| Crystal | Space group | System | Functional | Orientationally averaged effective hole mass (harmonic average) [mₑ] | Strain energy E_s [meV atom⁻¹] | Mean biaxial stress (tension positive) [GPa] |
|---|---|---|---|---|---|---|
| trigonal Ga6Al2TeSe7 | P3m1, trigonal | +1% biaxial strain in the (10-10) plane | r2SCAN+D3(BJ) | 0.280 | 0.874 | 0.665 |